[HSE06] monoclinic hafnia (#14), Ir in an interstitial position, charge +2, spin 1/2, about Ci symmetry, nucleus: Hf with 7 O at 2.04 to 2.26 Å, 3.78 Å from the atom with the most spin, mean of 2 alike: net spin within the atom's Voronoi cell = -0.001 electrons, integrated d spin density inside the atomic PAW sphere = -0.001 electrons
[PBEsol on HSE06 geometries] tetragonal STO (#140), Pd-for-Ti substitution, charge -2, spin 1, about Ci symmetry, nucleus: Ti with 6 O at 1.80 to 2.02 Å, 3.9 Å from the atom with the most spin, mean of 4 alike (remark: some of the distortion may be the host's own): net spin within the atom's Voronoi cell = 0.030 electrons
[r²SCAN on HSE06 geometries] ordered Hf0.5Zr0.5O2 (#7), pair made of a C-for-O substitution and a W-for-Hf substitution, polar orthorhombic phase, Hf and Zr in alternate (001) planes, charge +1, spin 1/2, on the O site with 2 Hf and 1 Zr at a mean 2.11 Å, about C1 symmetry, nucleus: C with 1 W at 1.85 Å, 1 Hf at 2.36 Å and 1 Zr at 2.36 Å, part of the defect and with the most spin (remark: this charge is never the stable one): net spin within the atom's Voronoi cell = 0.531 electrons
[r²SCAN on HSE06 geometries] 4H-silicon carbide, pair made of a C-on-Si antisite and a Mg-for-Si substitution, 4H polytype, charge +1, spin 3/2, on the hexagonal site of Si and the quasi-cubic site of Si, about Cs symmetry, nucleus: Mg with 4 C at 2.13 to 2.24 Å, part of the defect, 3.02 Å from the atom with the most spin: net spin within the atom's Voronoi cell = 0.091 electrons
[HSE06] cubic indium(III) phosphide (#216), pair made of a P-on-In antisite and a Si-for-In substitution, charge +2, spin 1/2, about Cs symmetry, nucleus: P with 1 Si at 2.28 Å and 2 In at 2.62 Å, with the most spin: net spin within the atom's Voronoi cell = 0.382 electrons, s-orbital spin population in the atom's PAW sphere = 0.038 electrons, p contribution to the site's PAW-sphere spin magnetisation = 0.190 electrons, integrated d spin density inside the atomic PAW sphere = 0.002 electrons
[r²SCAN on HSE06 geometries] cubic diamond (carbon), substitutional Tc, charge +1, spin 1, about Td symmetry, nucleus: C with 4 C at 1.54 Å, 3.57 Å from the atom with the most spin, mean of 6 alike: net spin within the atom's Voronoi cell = 0.000 electrons
[r²SCAN on HSE06 geometries] β-gallium(III) oxide (#12), pair made of a S-for-O substitution and a vacancy on the Ga sublattice, charge 0, spin 1/2, on the Ga site with 4 O at a mean 1.84 Å and the O site with 3 Ga at a mean 1.87 Å, about C1 symmetry, nucleus: S with 1 O at 1.60 Å and 1 Ga at 2.30 Å, part of the defect and with the most spin (remark: a lower, rearranged state exists): net spin within the atom's Voronoi cell = 0.533 electrons
[r²SCAN on HSE06 geometries] wurtzite aluminum nitride, pair made of a Mg-for-Al substitution and a Ti-for-Al substitution, charge -1, spin 1/2, about Cs symmetry, nucleus: Ti with 4 N at 1.90 to 2.09 Å, part of the defect and with the most spin: net spin within the atom's Voronoi cell = 0.850 electrons
[PBEsol on HSE06 geometries] monoclinic zirconium dioxide, vanadium-for-Zr substitution, charge -2, spin 3/2, about C1 symmetry, nucleus: Zr with 7 O at 2.03 to 2.28 Å, 3.14 Å from the atom with the most spin: net spin within the atom's Voronoi cell = 0.019 electrons
[HSE06] cubic Y2O3 (Ia-3), Zr on Y's site next to a vacancy of Y, charge -1, spin 1/2, on the Y site with 6 O at a mean 2.28 Å and the Y site with 6 O at a mean 2.28 Å, about C1 symmetry, nucleus: Y with 6 O at 2.11 to 2.40 Å, 2.4 Å from the atom with the most spin (remark: this charge is never the stable one): net spin within the atom's Voronoi cell = -0.005 electrons, s-orbital spin population in the atom's PAW sphere = -0.001 electrons, p contribution to the site's PAW-sphere spin magnetisation = -0.002 electrons, integrated d spin density inside the atomic PAW sphere = -0.006 electrons, f-orbital spin population in the atom's PAW sphere = 0.001 electrons
[DD-PBE0 on HSE06 geometries] hafnon (hafnium orthosilicate), Bi-for-Hf substitution, charge 0, spin 1/2, about D2d symmetry, nucleus: Hf with 8 O at 2.09 to 2.26 Å, 6.6 Å from the atom with the most spin, mean of 4 alike: net spin within the atom's Voronoi cell = 0.001 electrons
[HSE06] θ-aluminum oxide, Hf-for-Al substitution, charge 0, spin 1/2, on the Al site with 6 O at a mean 1.93 Å, about Cs symmetry, nucleus: Al with 6 O at 1.84 to 2.00 Å, 4.39 Å from the atom with the most spin: net spin within the atom's Voronoi cell = 0.007 electrons, s-orbital spin population in the atom's PAW sphere = 0.003 electrons, p contribution to the site's PAW-sphere spin magnetisation = 0.003 electrons, integrated d spin density inside the atomic PAW sphere = 0.001 electrons
[PBEsol on HSE06 geometries] zinc-blende SiGe (F-43m), Zn on Si's site, an ordered alloy, charge -1, spin 1/2, about Cs symmetry, nucleus: Si with 4 Ge at 2.40 to 2.41 Å, 6.05 Å from the atom with the most spin, mean of 2 alike (remark: probably depends on the cell's size): net spin within the atom's Voronoi cell = 0.024 electrons
[r²SCAN on HSE06 geometries] diamond cubic Si (Fd-3m), Au on Si's site next to In on Si's site, charge +1, spin 1/2, about Cs symmetry, nucleus: In with 3 Si at 2.54 to 2.55 Å and 1 Au at 2.73 Å, part of the defect, 4.03 Å from the atom with the most spin: net spin within the atom's Voronoi cell = 0.012 electrons
[PBEsol on HSE06 geometries] α-germanium, pair made of substitutional In and a lattice vacancy, at the measured lattice, charge 0, spin 1/2, about C2h symmetry, nucleus: Ge with 4 Ge at 2.45 to 2.48 Å, 4.16 Å from the atom with the most spin, mean of 2 alike (remark: probably depends on the cell's size; sensitive to the k-mesh): net spin within the atom's Voronoi cell = 0.013 electrons
[HSE06] zinc-blende gallium(III) phosphide (#216), Tc-for-Ga substitution, charge -1, spin 1/2, about C3v symmetry, nucleus: P with 4 Ga at 2.35 to 2.37 Å, 6.02 Å from the atom with the most spin, mean of 3 alike: net spin within the atom's Voronoi cell = 0.018 electrons, s-orbital spin population in the atom's PAW sphere = 0.004 electrons, p contribution to the site's PAW-sphere spin magnetisation = 0.008 electrons